Calculated properties

With DFT-PBEsol, we obtain for PtNi₃Ge₄ [Pm, monoclinic] (under biaxial strain of +1.5% in the (100) plane) a longest Ni–X distance (X = first-shell neighbor) of 2.910 Å and a lattice strain perpendicular to the (100) planes of -1.483 %.
With SevenNet-l3i5 (machine-learned potential), we obtain for AlNbO₄ [P4̄m2, tetragonal] a volume of 10.2 Å^3/atom.